DFT results

- Si(100)-(2×1), with one H on each dimer atom, O atom (in C2HF3O2; bonded to H and C) of reacted CF3COOH (inserted into a surface Si-Si bond), coverage 0.85 per nm²: HSE06 ΔSCF on r2SCAN+rVV10 geometries (remark: not checked against measurements; other products may be lower) core-level O 1s binding-energy shift (relative to O bonded to H and C in gaseous CF3COOH) -3.40 eV
- nitrided SiO2 layer on (001)-oriented Si, O atom (bonded to 2 Si at 1.60 to 1.68 Å with an angle of 153°; 2.5 Å from the defect's centre; 0.3 Å into the amorphous SiO2 from the interface) at a regular Si-Si bond with added H (charge -1; 1.2 Å into the Si from the interface) in a stack: HSE06 ΔSCF (remark: atoms' shifts narrowly missed their lab check; one small model of the interface; atoms move off their sites) core-level O 1s binding-energy shift (relative to the mean line inside the amorphous SiO2 without the defect) -1.53 eV
- amorphous In-Ga-Zn-O (In:Ga:Zn = 1:2:1), O atom (neighbours Zn at 1.83 Å (which has 3 O), Ga at 1.88 Å (5 O), Zn at 2.15 Å (5 O), In at 2.33 Å (6 O); 2.44 Å from the defect) at an O vacancy holding one H (charge -1; as H on metal; the missing O was bonded to 1 Ga and 3 Zn; nearest metals Zn at 1.7 Å, Zn at 1.8 Å, Zn at 2.3 Å, Ga at 2.8 Å and In at 3.5 Å): LAK ΔSCF on r2SCAN geometries (remark: not checked against measurements; a learned potential made the glass; metals trap two of the electrons, and in HSE06 such forms are almost never as stable as charge +1; without the cell's charged background, about 0.2 eV higher per unit of positive charge) core-level O 1s binding-energy shift (relative to its element's mean in the defect-free film) -0.01 eV
- monoclinic HfO2(010) between TiN(001) electrodes with 3.7 more O per nm², O atom (bonded to 2 Hf at 2.08 to 2.14 Å and 1 Ti at 2.08 Å; 2.5 Å from the defect's centre; 2.0 Å into the monoclinic HfO2(010) from the electrode's outer plane) at an O vacancy (2.0 Å into the monoclinic HfO2(010) from the electrode's outer plane) in a stack: PBEsol ΔSCF on r2SCAN geometries (remark: atoms' shifts narrowly missed their lab check; one small model of the interface; a lower structure may be missing) core-level O 1s binding-energy shift (relative to the same atom without the defect) 0.11 eV, initial-state part of the O 1s shift (relative to the same atom without the defect) 0.10 eV, final-state (screening) part of the O 1s shift (relative to the same atom without the defect) 0.01 eV